r²SCAN predicts that orthorhombic K₃SbN₃O₉F₃ in Cmc2₁, orthorhombic has a r2SCAN band gap without spin-orbit coupling of 3.79 eV.
r²SCAN predicts that tetragonal RuCrTaTi in P4mm, tetragonal has a cell volume per atom of 14.8 Å^3/atom.
r²SCAN predicts that tetragonal Al₄Au₃Cu₄ in I4/mmm, tetragonal has an unscreened free-carrier plasma energy ħω_p of 6.69 eV, a lowest of the three principal unscreened plasma energies of 4.40 eV, a lowest bulk plasmon energy of 15.73 eV, a plasmonic figure of merit −ε′/ε″ at 633 nm of 0.70, a solar absorptance of an opaque sample of 31 % and a visible light transmission (VLT) through a 10 nm film of 27 %.
r²SCAN predicts that hexagonal barium gallate in P6₃, hexagonal has an electron effective mass m* of 0.39 m0.
r2SCAN+rVV10 gives triclinic C₁₄H₁₀FN₃O in P1̄, triclinic a nearest-neighbour H–N distance of 1.02 Å, a nearest-neighbour C–H distance of 1.08 Å, a nearest-neighbour C–O distance of 1.24 Å, a nearest-neighbour C–N distance of 1.31 Å, a nearest-neighbour C–F distance of 1.36 Å and a shortest C–C bond length of 1.38 Å.
r²SCAN gives Rb3Tl(SeO4)2 in P-3m1 a nearest-neighbour Se–O distance of 1.63 Å, a nearest-neighbour Rb–O distance of 2.70 Å and a nearest-neighbour Tl–O distance of 2.70 Å.
r2SCAN+rVV10 predicts that triclinic Zn₂TlRbCl₈ in P1̄, triclinic has an EFG tensor eigenvalue V_zz for Zn of 4.54 ×10²¹ V/m², an EFG asymmetry parameter η at the Zn site of 0.98, an absolute value of eQV_zz/h at the zinc nucleus of 13.4 MHz and a Zn NQR frequency ν_NQR (highest line) of 3.56 MHz.
r²SCAN predicts that type-I clathrate Ge₁₉P₄Br₄ has a distance to the convex hull of 0.0 meV/atom, a cohesive energy of 3.63 eV atom⁻¹ and a density of 5.30 g cm⁻³.
r²SCAN predicts that hexagonal Zn₃Au₂La in P6/mmm, hexagonal has a real part of the dielectric constant at a wavelength of 633 nm of -11 and an ε_2 at 633 nm of 15.
r²SCAN gives orthorhombic SnIr₂Ca₂ in Immm, orthorhombic a shortest Ir–Ir bond length of 2.48 Å, a nearest-neighbour Ir–Sn distance of 2.69 Å and a nearest-neighbour Ca–Ir distance of 3.07 Å.
HSE predicts that orthorhombic TiAm₂O₃ in Immm, orthorhombic has a largest unsigned sphere-projected magnetic moment among americium sites of 6.07 μB.
HSE gives triclinic CaCr₂P₄O₁₄ in P1, triclinic a calculated E_g^dir of 4.42 eV.